{"compound": "cordierite (Al4Mg2Si5O18)", "system": "B incorporated on the Si sublattice, Wyck. 4a, frac. coords. 0 0 0.25", "method": "r2SCAN with HSE06 band edges", "remark": "further charges may be stable", "emission bandwidth at 300 K for electron capture by a center of charge 0 [eV]": 0.89}
{"compound": "aluminum selenide Al2Se3", "space_group": "Cc, No. 9", "system": "Mn incorporated on the Al sublattice, 4a (0.03, 0.25, 0.5), allowed μi giving the lowest defect ΔHf", "method": "r2SCAN+rVV10 with HSE06 band edges", "formation energy in the -1 charge state with the Fermi level at the valence band maximum [eV]": 1.55, "formation energy in the -2 charge state with the Fermi level at the valence band maximum [eV]": 4.92, "formation energy in the -3 charge state with the Fermi level at the valence band maximum [eV]": 8.30}